First-principles data

MACE-MPA-0 (machine-learned potential) predicts that Zr at the Y position (Zr_Y) in CoYGe (space group P4/nmm) (sublattice concentration 1/8) has a substitution energy of 0.18 eV.

HSE gives Hg substituting for Pd in Ti3Pd (space group Pm-3n) (1 in 8) a substitution energy of 0.88 eV.